First-principles data

## 6-cation-layer unsupported (101) slab of polar Pmn2_1 HfO2, Miller indices based on a 3.4 × 5.1 × 3.8 Å unit cell, F⁻ adsorption on the positive face and F-for-O substitution on the negative face, 1 of each per 26 Å² surface cell
r2SCAN on r2SCAN+rVV10 geometries results
remark: not checked against measurements; includes the effect of the field from its faces' net charge; it may have no barrier to the lower form; rough, as the bare film leaves this phase; only metastable
energy change from the bare film (per pair of charges put on the faces, taking up HF and giving off H2O, negative if favorable): -0.274 eV

## amorphous form of InGaZnO4, O atom (bonded to 1 In and 2 Ga at 1.88 to 2.21 Å), non-defective cell, melt-quench realization 1
LAK on r2SCAN geometries results
remark: such values missed their lab check; a learned potential made the glass
quadrupole coupling C_Q of ¹⁷O: 5.29 MHz